Simulation summary

formula; symmetry; system; theory; remark; integrated spin magnetization in the atom's Voronoi volume [electrons]
4H-SiC; P63mc; B on C's site next to interstitial F, 4H polytype, charge -1, spin 1/2, on the quasi-cubic site of C, about Cs symmetry, nucleus: Si with 3 C at 1.88 to 1.90 Å and 1 B at 1.91 Å, 1.91 Å from the atom with the most spin; r2SCAN on HSE06 geometries; this charge is never the stable one; 0.051
m-hafnium oxide; -; tantalum dopant on a hafnium site next to a carbon dopant on an oxygen site, charge +2, spin 1/2, on the O site with 3 Hf at a mean 2.08 Å, about C1 symmetry, nucleus: Hf with 7 O at 2.03 to 2.24 Å, 3.11 Å from the atom with the most spin; DD-PBE0 on HSE06 geometries; -; 0.010
diamond cubic silicon; -; copper in an interstitial position next to substitutional germanium, charge 0, spin 1/2, about C2v symmetry, nucleus: Si with 4 Si at 2.35 to 2.36 Å, 4.8 Å from the atom with the most spin, mean of 2 alike; r2SCAN on HSE06 geometries; probably depends on the cell's size; 0.024
m-zirconia; -; oxygen vacancy next to a niobium dopant on a zirconium site, charge -2, spin 1/2, on the O site with 4 Zr at a mean 2.21 Å, about C1 symmetry, nucleus: Nb with 6 O at 2.07 to 2.36 Å, part of the defect and with the most spin; r2SCAN on HSE06 geometries; -; 0.808
HfZrO4; Pc; Al on Zr's site next to Ti on Hf's site, polar orthorhombic phase, Hf and Zr in alternate (001) planes, charge 0, spin 1/2, about C1 symmetry, nucleus: Hf with 7 O at 2.00 to 2.31 Å, 2.31 Å from the atom with the most spin; r2SCAN on HSE06 geometries; a lower, rearranged state exists; -0.008
diamond-cubic Ge; Fd-3m; Au on Ge's site, at the measured lattice, charge 0, spin 1/2, about Cs symmetry, nucleus: Ge with 3 Ge at 2.41 to 2.47 Å and 1 Au at 2.48 Å, 3.89 Å from the atom with the most spin; r2SCAN on HSE06 geometries; sensitive to the k-mesh; -0.001
cubic Y2O3; Ia-3; Cu on Y's site, charge +1, spin 1/2, on the Y site with 6 O at a mean 2.28 Å, about C1 symmetry, nucleus: Y with 6 O at 2.21 to 2.37 Å, 2.37 Å from the atom with the most spin; DD-PBE0 on HSE06 geometries; -; -0.005